compound & space group & system & theory & computed minimum vertical band gap [eV] & measured \\
\hline
Sc₂SeTe₂ & - & two-dimensional crystal & DFT (PBE) & 1.039 & - \\
TiSiO₄ & P2 & +1.6% [010] uniaxial strain, lateral dimensions fixed & r2SCAN meta-GGA & 4.465 & - \\
LaYAl₂O₆ & I-42m & uniaxial strain ε = -1.2% along [100] & HSE06@PBE & 5.384 & - \\
MgSiO₃ & C2/m & +2.25% [010] uniaxial strain, lateral dimensions fixed & HSE06@PBE & 6.268 & unstrained MgSiO3 (enstatite, Pbca): band gap 8.8 eV (300 K, normal-incidence specular reflectance) \\
KLaSn2O6 & Amm2 & at 4 GPa & PBE0 & 4.246 & - \\
LiInBr₂I₂ & P2/m & (100) in-plane biaxial strain of +2%, no out-of-plane cell relaxation & PBE+D3(BJ) & 1.754 & - \\
zinc-blende ZnS & F-43m & - & MS2 & 2.491 & band gap 3.54 eV (zincblende, 300 K, direct) \\
SnGeN₂ & Ima2 & +3% isotropic strain within the (010) plane & r2SCAN meta-GGA & 1.935 & - \\